Simulation summary

The (111) surface of Ba2UO2(PO4)2 [P-1] (ending in 2 O over 4 O) was studied in r²SCAN, where its filled surface-state position with respect to the VB maximum equals 0.64 eV and its tensile surface stress τ averaged over in-plane directions equals 0.4 N/m. A substitutional F impurity at the O site neighboring a substitutional N impurity at the O site in rutile O2Sn was studied in HSE06 (remark: F_O–N_O(+5) may not be converged; the host may rearrange around F_O–N_O(+5)), where its (+1/+5) CTL above the VBM equals 0.49 eV and its (+1/+5) CTL below the CBM equals 2.35 eV.